Simulation summary

Task: estimate the r²SCAN+rVV10 result for P4/mmm FePt(001) on P-4m2 CdZnTe2(001) [zincblende (100)] (remark: this method failed a lab check: work of separation).
Answer: interface separation energy 1.68 J/m²

Task: estimate the r²SCAN+rVV10 result for alumina (01-12) [R-3c] with a cesium peroxide (011) [Immm] overlayer, lattice match 3.
Answer: interface separation energy 0.260 J/m², smallest cross-interface atomic separation 3.23 angstrom and potential step due to the interface dipole -0.233 eV

Task: estimate the r²SCAN+rVV10 result for Nb5Ge3 (110) [I4/mcm] with a sodium (110) [Im-3m] overlayer, lattice match 3.
Answer: interface separation energy 1.38 J/m², smallest cross-interface atomic separation 2.87 angstrom and contact potential -1.64 eV

Task: estimate the r²SCAN+rVV10 result for gallium arsenide (100) [F-43m] with a barium zinc fluoride (010) [Cmc21] overlayer.
Answer: interface separation energy 0.425 J/m², smallest cross-interface atomic separation 2.03 angstrom and potential step due to the interface dipole -0.873 eV